First-principles data

| formula | case | functional | remark | result |
|---|---|---|---|---|
| elementary step COOH* + * → CO* + OH* on Ir(111) | - | RPBE//rev-vdW-DF2 | - | activation barrier from the adsorbed reactant 0.43 eV |
| SiH₂OC(CH₃)(CHC(CH₃)(O))(a) → SiHOC(CH₃)(CHC(CH₃)(O))(a) + H(a) on molybdenum(321) | - | RPBE//rev-vdW-DF2 | - | activation barrier from the adsorbed reactant 0.14 eV |
| O transfer from adsorbed cyclo[CH(O)CH₂CH₂CHCHCH₂CH₂CH] to the Ru(0001) surface to form adsorbed cod | cod: 1,5-cyclooctadiene | rev-vdW-DF2 | this method missed its lab check | activation barrier from the adsorbed reactant 0.70 eV |
| dissociation of adsorbed H₂ into 2 adsorbed H atoms on Rh(211) | - | RPBE//rev-vdW-DF2 | it probably has a faster way to split | activation barrier from the adsorbed reactant 0.02 eV; energy of the transition state relative to the gas-phase reactant -0.36 eV |